DFT results

Task: estimate the revPBE result for RuIr (C2/m).
Answer: density of states within about 0.2 eV of the Fermi level 0.896 states/eV per atom and mean Fermi velocity 6.604 10⁵ m/s

Q: What does DFT-LDA give for TaTiO4 (0 1 0) (Cmmm) (10.2 Å film)?
A: The density of states within about 0.2 eV of the Fermi level is 0.521 states/eV per atom, the spin polarisation near the Fermi level is 45.35 % and the largest spin moment on one atom is 0.459 μB.